Relaxed structures from a DFT study of one Y atom on free-standing monolayer 1H-MoTe2 with one Te vacancy in the upper face

They can include metastable forms and reference structures, such as a clean host or a free molecule. Learned potentials proposed many of the starting structures, and made any amorphous part.

A slab (Mo21Te41Y, net moment 1 μB), relaxed in r2SCAN+rVV10:
63
Lattice="15.928 3.0653 0 -10.6187 12.2614 0 0 0 18" pbc="T T F"
Te -0.004 0.002 6.993
Te -1.773 3.112 7.105
Te 1.764 3.066 7.142
Te 12.34 3.051 7.104
Te -7.046 12.239 7.101
Te 7.113 12.236 7.098
Te 3.533 12.273 7.146
Te 5.299 3.062 7.209
Te 8.84 3.076 7.212
Te -3.535 6.12 7.193
Te 3.542 6.121 7.219
Te 7.068 6.129 7.217
Te 10.608 6.136 7.192
Te 0.012 6.151 7.185
Te -5.279 9.176 7.171
Te -1.758 9.196 7.191
Te 1.787 9.206 7.204
Te 5.304 9.199 7.21
Te 8.839 9.19 7.206
Te -3.545 12.266 7.193
Te -0.017 12.256 7.184
Mo 1.731 0.92 8.837
Mo 14.175 4.075 8.809
Mo 5.387 13.368 8.835
Mo -0.019 4.079 8.942
Mo -7.08 10.212 8.924
Mo 1.759 13.315 8.942
Mo 3.516 4.053 8.992
Mo 7.068 4.085 9.011
Mo 10.648 4.098 8.978
Mo -5.303 7.145 8.984
Mo 12.398 7.123 8.972
Mo -1.765 7.15 8.986
Mo 1.774 7.159 9.001
Mo 5.307 7.156 9.016
Mo 8.843 7.15 9.006
Mo -3.533 10.217 8.982
Mo 0.009 10.222 8.992
Mo 3.555 10.253 8.989
Mo 7.068 10.257 8.981
Mo -5.346 13.265 8.978
Mo -1.776 13.282 8.992
Te 1.69 2.938 10.724
Te -1.72 2.976 10.733
Te 12.489 3.072 10.738
Te -7.187 12.221 10.739
Te 3.608 12.397 10.719
Te 7.056 12.372 10.742
Te 5.286 3.039 10.789
Te 8.872 3.069 10.782
Te -3.531 6.107 10.772
Te 0 6.108 10.768
Te 3.524 6.104 10.794
Te 7.075 6.129 10.809
Te 10.63 6.13 10.786
Te -5.321 9.202 10.754
Te -1.766 9.196 10.783
Te 1.788 9.22 10.789
Te 5.311 9.225 10.79
Te 8.837 9.221 10.781
Te -3.563 12.26 10.778
Te 0.017 12.277 10.768
Y 15.804 3.125 11.007

A slab (Mo21Te41Y, net moment 1 μB), relaxed in r2SCAN+rVV10:
63
Lattice="15.928 3.0653 0 -10.6187 12.2614 0 0 0 18" pbc="T T F"
Te -0.002 0.032 6.994
Te -1.765 3.109 7.135
Te 1.772 3.116 7.129
Te 12.33 3.079 7.09
Te -7.03 12.27 7.09
Te 3.513 12.292 7.116
Te 7.095 12.29 7.121
Te 5.309 3.1 7.196
Te 8.838 3.109 7.204
Te -3.537 6.142 7.199
Te 0.007 6.172 7.186
Te 3.546 6.157 7.214
Te 7.073 6.17 7.214
Te 10.612 6.167 7.199
Te -5.286 9.205 7.175
Te -1.766 9.216 7.188
Te 1.779 9.23 7.195
Te 5.306 9.24 7.209
Te 8.839 9.228 7.208
Te -3.547 12.293 7.189
Te -0.029 12.279 7.174
Mo 1.762 0.981 8.82
Mo 14.163 4.032 8.821
Mo 5.299 13.407 8.836
Mo 0.008 4.106 8.947
Mo -7.068 10.272 8.928
Mo 1.753 13.342 8.927
Mo 5.276 1.047 8.971
Mo -3.53 4.084 8.982
Mo 3.529 4.085 8.984
Mo 7.072 4.123 9.005
Mo 10.648 4.117 8.976
Mo -5.306 7.175 8.991
Mo -1.767 7.174 8.989
Mo 1.772 7.188 8.996
Mo 5.307 7.194 9.011
Mo 8.844 7.186 9.009
Mo -3.536 10.244 8.98
Mo 0.001 10.245 8.983
Mo 3.54 10.291 8.98
Mo 7.069 10.291 8.983
Mo -1.782 13.314 8.983
Te -1.711 2.979 10.723
Te 1.716 2.983 10.729
Te 12.48 3.078 10.744
Te -7.176 12.274 10.74
Te 3.573 12.423 10.724
Te 7.033 12.425 10.722
Te 5.298 3.078 10.785
Te 8.87 3.097 10.778
Te -3.531 6.133 10.78
Te 0.003 6.137 10.77
Te 3.528 6.138 10.786
Te 7.074 6.166 10.806
Te 10.629 6.151 10.786
Te -5.324 9.236 10.757
Te -1.769 9.223 10.781
Te 1.782 9.25 10.782
Te 5.302 9.266 10.783
Te 8.834 9.255 10.787
Te -3.563 12.293 10.77
Te 0.01 12.304 10.755
Y 0.005 0.164 11.006

A slab (Mo21Te41Y, net moment 1 μB), relaxed in r2SCAN+rVV10:
63
Lattice="15.928 3.0653 0 -10.6187 12.2614 0 0 0 18" pbc="T T F"
Y 5.239 13.332 6.177
Te 0.015 0.122 8.127
Te 1.795 3.116 8.145
Te 12.34 3.075 8.099
Te 3.456 12.184 8.134
Te 7.153 12.2 8.117
Te -7.03 12.278 8.103
Te -1.793 3.106 8.151
Te 5.313 3.073 8.223
Te 8.831 3.069 8.209
Te -3.538 6.136 8.207
Te -0.001 6.135 8.215
Te 3.541 6.131 8.225
Te 7.077 6.123 8.226
Te 10.613 6.135 8.218
Te -5.263 9.188 8.184
Te -1.757 9.19 8.207
Te 1.757 9.164 8.203
Te 5.302 9.161 8.197
Te 8.861 9.165 8.211
Te -3.537 12.26 8.193
Te -0.045 12.252 8.187
Mo 14.122 4.062 9.848
Mo 5.31 13.306 9.78
Mo 1.811 1.022 9.855
Mo -7.067 10.25 9.923
Mo 1.749 13.324 9.928
Mo -3.529 4.09 9.994
Mo 0.003 4.064 9.974
Mo 3.524 4.082 10.003
Mo 7.082 4.087 10.019
Mo 10.636 4.067 9.981
Mo 5.311 7.149 10.019
Mo 8.842 7.147 10.019
Mo -5.312 7.156 9.996
Mo -1.774 7.155 10.008
Mo 1.77 7.154 10.017
Mo -3.524 10.225 9.994
Mo 0.012 10.218 9.997
Mo 3.542 10.197 9.983
Mo 7.064 10.218 9.968
Mo -5.322 13.26 9.981
Mo -1.788 13.284 9.996
Te -1.73 2.956 11.738
Te -7.168 12.254 11.748
Te 3.601 12.378 11.68
Te 7.012 12.379 11.68
Te 1.726 2.964 11.754
Te 5.292 3.039 11.791
Te 8.872 3.062 11.799
Te 12.477 3.061 11.751
Te -3.541 6.121 11.8
Te -0.005 6.098 11.789
Te 3.532 6.113 11.813
Te 7.077 6.126 11.823
Te 10.638 6.112 11.788
Te -5.334 9.223 11.761
Te -1.762 9.203 11.799
Te 1.782 9.212 11.804
Te 5.312 9.222 11.792
Te 8.828 9.222 11.79
Te -3.557 12.263 11.795
Te 0.023 12.286 11.765

A slab (Mo21Te41Y, net moment 1 μB), relaxed in r2SCAN+rVV10:
63
Lattice="15.928 3.0653 0 -10.6187 12.2614 0 0 0 18" pbc="T T F"
Y 3.53 14.313 6.19
Te 0.115 0.069 8.062
Te -1.777 3.116 8.093
Te 1.813 3.129 8.109
Te 12.278 3.113 8.139
Te -0.057 12.23 8.144
Te 3.526 12.155 8.133
Te 7.123 12.234 8.096
Te -7.003 12.266 8.105
Te 5.31 3.074 8.203
Te 8.792 3.073 8.186
Te -3.544 6.132 8.186
Te 0.002 6.144 8.172
Te 3.551 6.138 8.205
Te 7.074 6.131 8.219
Te 10.584 6.174 8.184
Te -5.282 9.185 8.172
Te -1.774 9.181 8.182
Te 1.75 9.156 8.172
Te 5.328 9.155 8.185
Te 8.845 9.2 8.2
Te -3.538 12.259 8.186
Mo 1.806 1.04 9.819
Mo 14.198 4.086 9.782
Mo 5.327 13.324 9.783
Mo 0.007 4.074 9.925
Mo -7.077 10.23 9.923
Mo 1.737 13.267 9.889
Mo 3.528 4.087 9.982
Mo 7.071 4.086 10.01
Mo 10.574 4.115 9.96
Mo -1.767 7.143 9.98
Mo 12.4 7.133 9.958
Mo -5.307 7.154 9.985
Mo 1.765 7.15 9.988
Mo 5.31 7.153 10.01
Mo 8.841 7.169 10.005
Mo -3.53 10.216 9.979
Mo 0.002 10.213 9.967
Mo 3.537 10.178 9.956
Mo 7.062 10.247 9.964
Mo -5.312 13.275 9.973
Mo -1.77 13.286 9.974
Te -1.709 2.942 11.695
Te 1.721 2.971 11.721
Te 12.489 3.071 11.65
Te -7.175 12.265 11.719
Te 0.027 12.273 11.744
Te 3.593 12.354 11.652
Te 7.007 12.387 11.695
Te 5.285 3.049 11.786
Te 8.864 3.063 11.788
Te -3.532 6.102 11.77
Te -0.003 6.089 11.76
Te 3.523 6.116 11.794
Te 7.078 6.134 11.81
Te 10.636 6.131 11.776
Te -5.332 9.216 11.755
Te -1.763 9.189 11.773
Te 1.775 9.205 11.775
Te 5.306 9.226 11.78
Te 8.828 9.238 11.782
Te -3.547 12.261 11.775

A slab (Mo21Te41Y, net moment 1 μB), relaxed in r2SCAN+rVV10:
63
Lattice="15.928 3.0653 0 -10.6187 12.2614 0 0 0 18" pbc="T T F"
Y 0.004 2.063 6.188
Te 12.339 3.043 8.097
Te -1.862 3.129 8.138
Te 1.865 3.135 8.14
Te -0.002 6.195 8.146
Te -7.032 12.243 8.095
Te 3.504 12.196 8.109
Te 7.108 12.195 8.114
Te 5.309 15.196 8.051
Te 5.362 3.075 8.185
Te 8.851 3.068 8.202
Te 7.078 6.136 8.221
Te 10.57 6.137 8.186
Te -3.568 6.168 8.175
Te 3.571 6.176 8.189
Te -5.301 9.187 8.174
Te -1.783 9.207 8.185
Te 1.764 9.197 8.188
Te 5.313 9.191 8.205
Te 8.845 9.185 8.208
Te -0.026 12.244 8.172
Te -3.539 12.264 8.187
Mo 1.743 0.984 9.782
Mo 14.186 4.046 9.782
Mo 5.304 13.254 9.821
Mo -0.001 4.121 9.889
Mo -7.095 10.218 9.927
Mo 1.774 13.276 9.924
Mo 5.285 1.023 9.96
Mo 3.583 4.111 9.962
Mo 7.093 4.087 10.007
Mo 10.65 4.089 9.965
Mo -5.311 7.159 9.99
Mo -1.778 7.152 9.969
Mo 1.768 7.152 9.976
Mo 5.309 7.161 10.012
Mo 8.846 7.152 10.012
Mo 12.349 7.175 9.959
Mo -3.552 10.22 9.981
Mo -0.008 10.212 9.981
Mo 3.532 10.224 9.976
Mo 7.079 10.229 9.985
Mo -1.772 13.28 9.986
Te -1.719 2.97 11.651
Te 1.72 2.972 11.65
Te 12.532 3.066 11.695
Te -0.006 6.099 11.745
Te -7.219 12.27 11.696
Te 3.588 12.346 11.719
Te 7.018 12.354 11.722
Te 5.298 3.051 11.779
Te 8.893 3.063 11.782
Te -3.537 6.122 11.778
Te 3.526 6.118 11.789
Te 7.079 6.131 11.812
Te 10.642 6.119 11.784
Te -5.347 9.22 11.763
Te -1.781 9.193 11.775
Te 1.771 9.203 11.777
Te 5.303 9.226 11.79
Te 8.84 9.219 11.796
Te -3.571 12.269 11.771
Te 0.025 12.272 11.758

A slab (Mo21Te41Y, net moment 1 μB), relaxed in r2SCAN+rVV10:
63
Lattice="15.928 3.0653 0 -10.6187 12.2614 0 0 0 18" pbc="T T F"
Te -9.601 11.659 5.584
Y 15.758 3.185 7.921
Te 5.279 3.05 8.816
Te 8.858 3.089 8.829
Te -3.554 6.114 8.828
Te -0.01 6.11 8.818
Te 3.499 6.089 8.823
Te 7.046 6.146 8.815
Te 10.588 6.159 8.815
Te -5.336 9.211 8.815
Te -1.781 9.203 8.824
Te 1.785 9.244 8.824
Te 5.288 9.231 8.817
Te 8.792 9.254 8.832
Te -7.219 12.251 8.8
Te -3.585 12.281 8.832
Te 0.006 12.291 8.82
Te 6.997 12.412 8.808
Te 3.644 12.467 8.842
Te -1.736 2.94 8.867
Te 1.659 2.858 8.85
Te 12.507 3.102 8.856
Mo 1.479 0.691 10.627
Mo 5.231 1.028 10.626
Mo -0.019 4.05 10.619
Mo 3.484 4.007 10.604
Mo 7.055 4.097 10.61
Mo 10.647 4.131 10.616
Mo -1.776 7.141 10.611
Mo 12.37 7.112 10.616
Mo -5.329 7.169 10.613
Mo 1.751 7.163 10.603
Mo 5.271 7.162 10.606
Mo 8.815 7.18 10.612
Mo -7.12 10.244 10.612
Mo -3.566 10.227 10.613
Mo -0.004 10.247 10.609
Mo 3.569 10.312 10.604
Mo 7.012 10.301 10.626
Mo -1.777 13.3 10.614
Mo 1.786 13.33 10.619
Mo 5.408 13.739 10.621
Mo 14.42 3.908 10.668
Te 1.677 2.878 12.371
Te -1.742 2.967 12.4
Te 5.27 3.064 12.405
Te 8.855 3.091 12.397
Te 12.478 3.098 12.407
Te -3.552 6.116 12.398
Te -0.004 6.118 12.403
Te 3.497 6.086 12.383
Te 7.042 6.148 12.403
Te 10.593 6.155 12.414
Te -5.336 9.211 12.409
Te -1.778 9.202 12.398
Te 1.79 9.242 12.384
Te 5.272 9.229 12.401
Te 8.798 9.246 12.4
Te -7.208 12.259 12.416
Te -3.576 12.278 12.4
Te 0.005 12.287 12.407
Te 3.636 12.439 12.377
Te 6.991 12.401 12.406

A slab (Mo21Te41Y, net moment 1 μB), relaxed in r2SCAN+rVV10:
63
Lattice="15.928 3.0653 0 -10.6187 12.2614 0 0 0 18" pbc="T T F"
Te 5.501 15.074 6.734
Te -6.876 12.158 6.986
Te -1.901 3.295 7.062
Te -0.006 6.281 7.148
Te 1.608 2.967 7.189
Te 5.249 3.052 7.239
Te -3.564 6.173 7.228
Te -5.232 9.152 7.187
Te 7.139 12.137 7.154
Te 3.477 6.082 7.3
Te 7.01 6.101 7.321
Te 10.537 6.067 7.294
Te 8.831 9.136 7.291
Te 5.255 9.181 7.3
Te -1.734 9.261 7.27
Te 1.788 9.256 7.331
Te -3.466 12.301 7.277
Te 0.056 12.363 7.341
Te 8.893 3.098 7.396
Te 3.513 12.352 7.374
Te 12.79 3.318 7.784
Mo -0.557 1.503 8.612
Mo 1.899 0.61 8.718
Mo -0.161 4.285 8.921
Mo -7.04 10.179 8.921
Mo 5.55 13.408 8.89
Mo 3.415 3.958 9.013
Mo -5.305 7.168 9.037
Mo -1.76 7.177 9.032
Mo 12.226 7.202 9.035
Mo -3.551 10.23 9.038
Mo -5.363 13.254 8.997
Mo 6.968 4.045 9.104
Mo 1.707 7.144 9.073
Mo 5.239 7.135 9.103
Mo 8.8 7.117 9.109
Mo 3.574 10.248 9.126
Mo 7.055 10.207 9.055
Mo -0.003 10.275 9.108
Mo -1.754 13.288 9.146
Mo 10.594 4.182 9.232
Mo 1.706 13.307 9.252
Te 1.407 2.679 10.54
Te -1.879 2.921 10.605
Te 5.155 2.988 10.845
Te 3.434 6.007 10.833
Te -3.55 6.16 10.837
Te -5.324 9.203 10.809
Te -1.798 9.208 10.847
Te 8.833 9.219 10.848
Te -7.156 12.161 10.763
Te -3.607 12.262 10.846
Te 7.133 12.336 10.791
Te 3.704 12.403 10.848
Te 8.75 3.08 10.931
Te -0.054 6.133 10.874
Te 6.998 6.098 10.892
Te 1.768 9.203 10.878
Te 5.313 9.183 10.899
Te 10.553 6.206 10.959
Te -0.051 12.236 11.002
Y 15.141 3.094 11.083
Te 12.168 3.01 11.266

A slab (Mo21Te41Y, net moment 1 μB), relaxed in r2SCAN+rVV10:
63
Lattice="15.928 3.0653 0 -10.6187 12.2614 0 0 0 18" pbc="T T F"
Te 11.972 2.941 6.944
Te -6.847 12.112 6.905
Te -10.388 12.18 6.928
Te 7.184 12.156 7.008
Te 5.252 3.042 7.147
Te -1.814 3.095 7.141
Te 1.777 3.091 7.123
Te 0.007 6.293 7.071
Te -5.257 9.092 7.149
Te -0.146 12.165 7.135
Te 8.699 3.036 7.228
Te -3.529 6.071 7.203
Te 7.014 6.147 7.208
Te 10.557 6.08 7.206
Te 3.517 6.172 7.211
Te 8.843 9.139 7.211
Te -1.797 9.166 7.194
Te 1.785 9.273 7.224
Te 5.274 9.258 7.2
Te -3.54 12.213 7.151
Te 3.487 12.426 7.253
Mo 2.171 0.79 8.743
Mo -0.066 1.882 8.801
Mo 5.649 13.298 8.813
Mo -0.042 4.423 8.939
Mo -7.052 10.173 8.881
Mo -5.334 13.228 8.927
Y 13.866 3.182 9.029
Mo 3.524 4.072 8.952
Mo 6.926 4.081 8.987
Mo 10.457 4.062 9.009
Mo -5.293 7.103 8.984
Mo -1.753 7.128 8.99
Mo 8.807 7.107 9.009
Mo 12.311 7.099 8.996
Mo 1.728 7.196 8.994
Mo 5.273 7.215 9.002
Mo -3.576 10.193 8.969
Mo -0.059 10.205 9.003
Mo 3.556 10.327 8.996
Mo 7.08 10.261 8.968
Mo -1.851 13.201 8.999
Mo 1.427 13.221 9.003
Te 1.707 2.904 10.642
Te 3.628 12.568 10.633
Te -1.742 2.938 10.705
Te -5.332 9.151 10.747
Te 5.21 3.003 10.769
Te 8.671 3.031 10.771
Te -3.531 6.07 10.782
Te 3.5 6.122 10.761
Te 7.005 6.131 10.797
Te 10.565 6.086 10.808
Te -1.826 9.166 10.784
Te 8.825 9.184 10.767
Te 1.792 9.273 10.778
Te 5.297 9.281 10.789
Te -7.07 12.144 10.778
Te -3.622 12.217 10.783
Te 7.141 12.317 10.779
Te 0.007 6.234 10.878
Te -0.158 12.164 10.875
Te 11.925 2.919 11.094

A slab (Mo21Te41Y, net moment 1 μB), relaxed in r2SCAN+rVV10:
63
Lattice="15.928 3.0653 0 -10.6187 12.2614 0 0 0 18" pbc="T T F"
Te 11.219 3.611 6.273
Te -10.309 12.178 7.803
Y 13.345 2.931 7.941
Te 10.517 6.322 7.947
Te -6.876 12.215 7.896
Te 3.639 12.24 7.933
Te 7.177 12.188 7.949
Te 8.615 3.027 7.951
Te -3.524 6.18 7.996
Te 0.009 6.187 8.004
Te -5.256 9.169 8.021
Te -1.749 9.184 8.042
Te 8.82 9.207 8.048
Te 0 12.239 7.95
Te -1.827 3.007 8.107
Te 1.714 3.033 8.116
Te 5.233 3.069 8.104
Te 3.502 6.082 8.12
Te 6.996 6.121 8.088
Te 1.776 9.217 8.109
Te 5.306 9.157 8.092
Te -3.482 12.241 8.068
Mo 10.488 4.133 9.517
Mo 1.951 0.777 9.704
Mo 5.502 13.311 9.677
Mo -0.095 4.24 9.843
Mo -5.3 7.139 9.829
Mo -1.762 7.138 9.849
Mo 12.293 7.255 9.811
Mo -7.04 10.229 9.775
Mo -3.508 10.185 9.841
Mo 1.75 12.964 9.846
Mo -5.292 13.254 9.845
Mo -1.667 13.309 9.801
Mo 3.461 4.024 9.905
Mo 7.029 4.078 9.893
Mo 1.741 7.147 9.881
Mo 5.266 7.129 9.909
Mo 8.778 7.175 9.852
Mo 7.091 10.243 9.853
Mo -0.048 10.251 9.859
Mo 3.591 10.272 9.855
Mo -0.594 1.43 10.021
Te 12.8 3.21 10.818
Te 8.98 3.108 11.549
Te 10.602 6.051 11.512
Te 1.526 2.777 11.564
Te -5.309 9.193 11.609
Te 8.845 9.209 11.649
Te 1.785 9.253 11.627
Te -3.468 12.273 11.601
Te 3.727 12.376 11.608
Te 7.109 12.359 11.605
Te 5.266 3.016 11.684
Te -1.842 3.21 11.698
Te 3.474 6.081 11.696
Te 7.051 6.123 11.693
Te -3.565 6.159 11.656
Te -0.01 6.17 11.707
Te -1.773 9.179 11.658
Te 5.309 9.22 11.665
Te -7.054 12.192 11.654
Te 0.007 12.263 11.727
